At the rev-vdW-DF2 level, a (100)-oriented ruthenium(IV) oxide surface (space group C2/m, monoclinic) (20.7 Å slab) (remark: doubtful: it includes the strain energy of another functional's geometry) shows a surface energy γ of 1.31 J/m2.